{"compound": "O vacancy near the interface between amorphous HfO2 and monolayer WSe2, HfO2 on top", "system": "a-HfO2 side, 2.0 Å from interface 1, site with 3 Hf nearest neighbors", "method": "HSE06+D3(BJ)", "remark": "one site in one model; this method missed its lab check", "isotropic 177Hf hyperfine parameter at the most spin-polarized atom in charge state +1 [MHz]": 240.8}
{"compound": "alpha-Al2O3", "space_group": "R-3c", "system": "Ca on Al's site next to interstitial H, charge +2, spin 1, about C1 symmetry, nucleus: O with 3 Al at 1.86 to 1.94 Å and 1 Ca at 2.15 Å, 2.15 Å from the atom with the most spin", "method": "PBEsol on HSE06 geometries", "isotropic ¹⁷O hyperfine constant A_iso [MHz]": -22.1, "¹⁷O anisotropic hfi parameter (A∥ − a)/2 [MHz]": -28.0, "e²qQ/h for ¹⁷O [MHz]": -4.65, "spin density integrated over the atom's Voronoi cell [electrons]": 0.347}
{"compound": "amorphous In-Ga-Zn-O (In:Ga:Zn = 3:2:1)", "system": "O atom (bonded to 1 In and 2 Ga; 3.91 Å from the defect) at interstitial H (charge -1; as a hydroxyl; nearest metals Ga at 2.4 Å, In at 2.7 Å, Ga at 2.8 Å, Ga at 3.0 Å and Ga at 3.0 Å)", "method": "r2SCAN meta-GGA", "remark": "such values missed their lab check; a learned potential made the glass; metals trap two of the electrons, and in HSE06 such forms are almost never as stable as charge +1", "C_Q(¹⁷O) [MHz]": 2.47, "η (EFG)": 0.29}
{"compound": "HBr on OH/H-terminated GaN(10-10), one OH per top Ga and one H per top N", "system": "not dissociated, surface concentration 1.01E14 cm-2", "method": "HSE06-D3//r2SCAN+rVV10", "remark": "not checked against measurements; at best metastable, as a reacted form is lower in r2SCAN+rVV10", "adsorption energy (negative if bound) [eV]": -0.33}
{"compound": "wurtzite GaN with Sr on 8.33% of the cation sites and Ge on 8.33% of the cation sites", "system": "stress-free, one quasi-random Ga40Sr4Ge4N48 cell, uniform polarization reversal through the layered hexagonal structure", "method": "DFT-LDA", "remark": "the same calculation in r2SCAN+rVV10 missed its lab check; real films switch at far lower fields", "Ec,int from the path's maximum slope, forward direction [MV/cm]": 44.1, "backward-switching intrinsic Ec, from the steepest gradient of the energy–polarization path [MV/cm]": 44.2}
{"compound": "Ti2CN", "space_group": "I4_1/amd", "system": "iron substitutional on nitrogen (Fe_N), ordered alloy", "method": "optB86b-vdW on r2SCAN geometries", "remark": "not checked against measurements", "solution energy of Fe relative to bulk Fe and N2 [eV]": 6.74}
{"compound": "fluorinated wurtzite ZnO(10-10), with 11.9 F per nm²", "system": "Cl atom (in Cl4Ta; bonded to Ta; one of 2 alike) of reacted TaCl5 (split into Cl4Ta (on F, O and Zn) and Cl (on Zn)), coverage 0.75 per nm²", "method": "r2SCAN+rVV10", "remark": "the surface is metastable, as it has a lower form; other products may be lower", "bonded Cl–Ta distance [Å]": 2.27, "vertical distance above the highest heavy atom of the adsorbate-free surface [Å]": 2.0}
{"compound": "Ti2N (dititanium nitride)", "space_group": "P4_2/mnm", "system": "iridium substitutional on nitrogen (Ir_N)", "method": "optB86b-vdW on r2SCAN geometries", "remark": "not checked against measurements", "solution energy of Ir relative to bulk Ir and N2 [eV]": 6.93}
{"compound": "monoclinic hafnia", "system": "complex formed by a sulfur substitutional on oxygen and a tantalum substitutional on hafnium (S_O–Ta_Hf), charge 0, spin 1/2, on the O site with 3 Hf at a mean 2.08 Å, about C1 symmetry, nucleus: S with 1 Ta at 2.32 Å, 2 Hf at 2.38 to 2.53 Å and 1 O at 2.66 Å, part of the defect, 2.32 Å from the atom with the most spin", "method": "DD-PBE0 on HSE06 geometries", "spin density integrated over the atom's Voronoi cell [electrons]": 0.032}
{"compound": "MgO", "space_group": "Fm-3m", "system": "Hf on Mg's site, net spin 1 μB at charge +1 and 2 μB at charge 0", "method": "DD-r2SCAN", "ε(+/0) − Ev [eV]": 7.51, "Ec − ε(+/0) [eV]": 1.11}
{"compound": "supported Re_3 cluster on bare TaC(100)", "system": "without surface reaction", "method": "RPBE", "remark": "the same calculation in r2SCAN+rVV10 missed its lab check", "heaped or upright form energy, taken relative to the flat-lying form [eV]": 2.34}
{"compound": "N on O's site near the interface of amorphous Al2O3 on β-Ga2O3(-201)", "system": "3.3 Å from interface 1 on the β-Ga2O3 side", "method": "HSE06 hybrid DFT", "remark": "one site in one model; includes a wider rearrangement of the stack; an unsure charge correction; this method missed its lab check", "(+5/+2) charge transition level above the VBM of β-Ga2O3 [eV]": 0.99}
{"compound": "one Nb atom on free-standing monolayer 1T-TiS2 with two S vacancies, one in each face and as close as they can be", "method": "RPBE on r2SCAN+rVV10 geometries", "remark": "not checked against measurements; the empty opening is metastable; assumes that the spin changes freely", "trans-sheet penetration energy barrier measured from the deepest adsorption or binding site [eV]": 1.14}
{"compound": "monoclinic zirconium dioxide", "space_group": "P2_1/c", "system": "complex formed by a niobium substitutional on zirconium and an oxygen-site vacancy (Nb_Zr–V_O), charge -1, spin 1, on the O site with 4 Zr at a mean 2.21 Å, about C1 symmetry, nucleus: O with 3 Zr at 2.05 to 2.15 Å, 3.58 Å from the atom with the most spin", "method": "HSE06 hybrid DFT", "isotropic ¹⁷O hyperfine constant A_iso [MHz]": -2.84, "¹⁷O anisotropic hfi parameter (A∥ − a)/2 [MHz]": -1.34, "e²qQ/h for ¹⁷O [MHz]": -0.73, "quadrupole asymmetry parameter": 0.82, "spin density integrated over the atom's Voronoi cell [electrons]": 0.028, "l = 0 projected spin population in the atom's PAW sphere [electrons]": 0.001}
{"compound": "amorphous In-Ga-Zn oxide (In:Ga:Zn = 5:1:6)", "system": "In atom (neighbours O at 1.99, 2.09, 2.12 and 2.49 Å; H at 1.77 Å; nearest metal Zn at 2.94 Å; 1.77 Å from the defect) at an O vacancy holding one H (charge +1; as H on metal; the missing O was bonded to 2 In and 2 Zn; nearest metals In at 1.8 Å, In at 2.1 Å, Zn at 2.4 Å, Zn at 2.7 Å and Zn at 2.9 Å)", "method": "r2SCAN ΔSCF", "remark": "not checked against measurements; a learned potential made the glass; includes a lasting rearrangement of the glass; without the cell's charged background, about 0.2 eV higher per unit of positive charge", "In 3d XPS binding energy shift vs. the mean over In atoms in the defect-free film [eV]": 0.14}
{"compound": "hydroxylated (101) face of α-cristobalite (SiO2) bearing 4.9 Q³ silanols per nm²", "system": "etch step (*O)3SiF + H2O(g) → (*O)2SiF(OH) + *OH (H2O breaking the Si-O back bond; biaxially strained by +4%), 1.76 nm² surface cell", "method": "r2SCAN+rVV10", "remark": "the reference surface relaxed to a lower form", "μ⊥(products adsorbed) − μ⊥(initial surface) per cell, positive toward the vacuum [e Å]": 0.28}
{"compound": "A-lanthana", "system": "cobalt substitutional on lanthanum (Co_La), charge 0, spin 2, about Cs symmetry, nucleus: O with 1 Co at 1.95 Å and 3 La at 2.48 to 2.53 Å, 1.95 Å from the atom with the most spin", "method": "HSE06 hybrid DFT", "smallest-magnitude principal value of the ¹⁷O hyperfine tensor [MHz]": -4.90, "principal component of A(¹⁷O) with the second-largest magnitude [MHz]": -11.5, "largest-magnitude principal value of the ¹⁷O hyperfine tensor [MHz]": -17.1, "core contribution to the ¹⁷O Fermi contact term [MHz]": 4.98}
{"compound": "zircon-type ZrSiO4", "system": "complex formed by hydrogen at an interstitial site and hydrogen at an interstitial site (H_i–H_i), charge -1, spin 1/2, about C1 symmetry, nucleus: Si with 4 O at 1.61 to 1.64 Å, 3.69 Å from the atom with the most spin", "method": "PBEsol on HSE06 geometries", "remark": "this charge is never the stable one; the isotropic part lacks core polarization", "²⁹Si a_iso [MHz]": -2.18, "²⁹Si dipolar hyperfine coupling T (A∥ = a_iso + 2T) [MHz]": -0.67}
{"compound": "breaking of the Si-N bond by H2F3⁻(aq) in SiN_x modeled as the cluster Si(NH2)(OH)2-NHSiH3", "system": "1 M etchant, 3 more waters treated explicitly, associative channel", "method": "PBE0-D3(BJ)/SMD//B3LYP-D4", "remark": "this method missed its lab check; probably overstates the barrier, as another protonated group would leave first; ωB97M-V's Si-N barriers are far below those from measured etch rates", "Δ‡G at 25 °C (greatest increase from the reactants or any preceding local minimum) [kJ mol⁻¹]": 32.9, "per-bond log10 TST rate (rate in s⁻¹) for 1 M etchant at T = 25 °C": 7.0}
{"compound": "ScF3(100) at its fivefold site", "system": "reaction Sc* + 3 F* + 2 CH3CN(g) → Sc vacancy + ScF3(CH3CN)2(g) at a top Sc atom (originally bonded to 5 F), 1.62 nm² surface cell", "method": "ωB97M-V//r2SCAN+rVV10", "remark": "not checked against measurements; includes a rearrangement of the surface; the vacancy's form may be peculiar to r2SCAN+rVV10", "overall reaction energy per atom removed [eV]": 3.53}
{"compound": "ferroelectric orthorhombic phase of ZrO2 with 12.5% Ce on cation sites, the dopants filling neighbouring cation layers perpendicular to [100] one after another", "system": "zero external stress, Zr28Ce4O64 periodic cell, one domain, index 1 for the long axis and 3 for the polar axis, pointing along P relative to fluorite", "method": "DFT (PBEsol)", "remark": "not checked against measurements", "piezoelectric stress constant e33 [C/m²]": -2.00, "piezoelectric stress constant e31 [C/m²]": -1.48, "piezoelectric stress constant e32 [C/m²]": -1.97, "piezoelectric stress constant e15 [C/m²]": -0.20, "piezoelectric stress constant e24 [C/m²]": 0.77}
{"compound": "amorphous In2O3", "system": "O atom (of those within 4 Å) whose 1s level changes most at an O vacancy holding one H (charge -1; with two electrons trapped on metals)", "method": "HSE06 ΔSCF on r2SCAN geometries", "remark": "not checked against measurements; a learned potential made the glass; most sites may ionize in a larger cell; some sites aren't minima in HSE06; some sites include a lasting rearrangement of the glass; most sites are probably less stable than at charge +1", "site-to-site variation (1σ) in the O 1s core-level shift across 9 sites [eV]": 0.44}
{"compound": "elementary step AlH(CH3)2* → Al(CH3)2* + H* on the Al termination of Al3Ti(110) at 15.0 nm⁻² F precoverage", "system": "surface cell area 1.4 nm²", "method": "harmonic transition-state theory on r2SCAN+rVV10//rev-vdW-DF2", "remark": "the same calculation in rev-vdW-DF2 missed its lab check on clean surfaces' barriers; the surface itself rearranges; the layer has a lower arrangement that the search missed; the saddle has no imaginary mode on a rigid slab; may include a further rebuilding of the surface", "log10 of the reverse rate constant in s⁻¹ at 300 °C, per site at unit coverages": -2.9}
{"compound": "amorphous InGaZnO4 with 2 Br substituted for each O at 0.9 per nm², from the bare surface", "system": "recoil ejection of ZnBr from the surface, outward-normal kick to the whole ZnBr group incl. shared ligands, 2 Zn-O, 1 Zn-Br and 1 Br-Zn bonds to the surface, Zn 1.53 Å below the highest atom, 1.16 nm² cell, 0 K, one trajectory, 12.58 eV recoil", "method": "r2SCAN molecular dynamics", "remark": "a learned potential made the glass", "potential energy change at 106.15 fs [eV]": 5.46, "potential energy change at 130.15 fs [eV]": 6.54, "potential energy change at 157.14 fs [eV]": 7.53, "potential energy change at 187.14 fs [eV]": 7.69}